Calculated properties

DFT (r2SCAN) gives NiPtCu₈ (P4/m) ((001) plane strained biaxially by +1.6%) a strain component in the direction normal to (001) of -2.419 %.

r2SCAN+D3(BJ) gives Pd₅SnSe₂ (I4/mmm) ((001) plane strained biaxially by +3%) a strain component in the direction normal to (001) of -3.645 %.

DFT (r2SCAN) predicts that LaSc₂Ga₃ (P4/mmm) ((001) plane strained biaxially by +1.6%) has a strain component in the direction normal to (001) of -1.559 %.

DFT (r2SCAN) predicts that NaLiAg₂HfS₄ (P4̄2m) ((001) plane strained biaxially by +1%) has a strain component in the direction normal to (001) of -0.581 %.